First-principles data

| crystal | symmetry | theory | result |
|---|---|---|---|
| Lu2OsAg | Fm-3m | r2SCAN | electrons per atom (filled shells, Ag 4d) 9.7; band centre from the Fermi level (filled shells, Ag 4d) -5.69 eV |
| Sc5Mg2Pd2Ga | P4/mbm | r2SCAN | electrons per atom (filled shells, Ga 4p) 2.8; band centre from the Fermi level (filled shells, Ga 4p) -2.03 eV |
| hexagonal BiInO$_2$ | P6$_3$/mmc, No. 194 | r2SCAN | electrons per atom (filled shells, Bi 6s) 1.9; band centre from the Fermi level (filled shells, Bi 6s) -10.82 eV; electrons per atom (filled shells, Bi 6p) 2.4; band centre from the Fermi level (filled shells, Bi 6p) -3.48 eV; electrons per atom (filled shells, In 5s) 0.6; band centre from the Fermi level (filled shells, In 5s) -6.87 eV |
| orthorhombic Ba$_2$Pt$_3$Ga | Pmm2, No. 25 | r2SCAN | electrons per atom (filled shells, Ba 5p) 6.0; band centre from the Fermi level (filled shells, Ba 5p) -13.39 eV; electrons per atom (filled shells, Pt 5d) 9.3; band centre from the Fermi level (filled shells, Pt 5d) -2.82 eV; electrons per atom (filled shells, Ga 4s) 1.5; band centre from the Fermi level (filled shells, Ga 4s) -6.42 eV |
| monoclinic NbRh | P2/m, No. 10 | r2SCAN | electrons per atom (filled shells, Nb 4d) 4.1; band centre from the Fermi level (filled shells, Nb 4d) -2.45 eV; electrons per atom (filled shells, Rh 4d) 8.2; band centre from the Fermi level (filled shells, Rh 4d) -3.03 eV |
| rhombohedral Nb$_2$V$_3$Mo | R$\bar{3}$m, No. 166 | r2SCAN | electrons per atom (filled shells, Nb 4d) 4.2; band centre from the Fermi level (filled shells, Nb 4d) -1.61 eV; electrons per atom (filled shells, V 3d) 3.9; band centre from the Fermi level (filled shells, V 3d) -1.39 eV; electrons per atom (filled shells, Mo 4d) 5.4; band centre from the Fermi level (filled shells, Mo 4d) -2.18 eV |
| hexagonal BaAu$_4$In$_6$ | P$\bar{6}$m2, No. 187 | r2SCAN | electrons per atom (filled shells, Ba 5p) 5.9; band centre from the Fermi level (filled shells, Ba 5p) -14.10 eV; electrons per atom (filled shells, Au 5d) 9.6; band centre from the Fermi level (filled shells, Au 5d) -5.02 eV; electrons per atom (filled shells, In 5s) 1.3; band centre from the Fermi level (filled shells, In 5s) -5.41 eV |
| monoclinic C$_4$H$_7$O$_3$N | Pc, No. 7 | r2SCAN+rVV10 | electrons per atom (filled shells, N 2p) 4.2; band centre from the valence band top (filled shells, N 2p) -4.56 eV |